compound; symmetry; functional; remark; energy of formation [eV/atom]
cubic Be3CuS4; P-43m; RPA@r²SCAN; -; -1.01
orthorhombic La6ZnIn5; Cmmm; DFT (r2SCAN); doubtful: it includes the strain energy of another functional's geometry; -0.58
monoclinic Ba4Cu3; C2/m; DFT (r2SCAN); -; 0.06
tetragonal Pt2CuGa; I4/mmm; PET-MAD-S 1.6 (machine-learned potential); -; -0.55
trigonal Ba2SrV3O9; P-3m1; SCAN+rVV10; doubtful: it includes the strain energy of another functional's geometry; -3.11
monoclinic Mg2SiGeO6; Cm; DFT (PBEsol); -; -2.34
rhombohedral CaPd4In2Sn; R-3m; DFT (r2SCAN); -; -0.61
cubic MgYPt2; Fm-3m; DFT-LDA; doubtful: it includes the strain energy of another functional's geometry; -0.99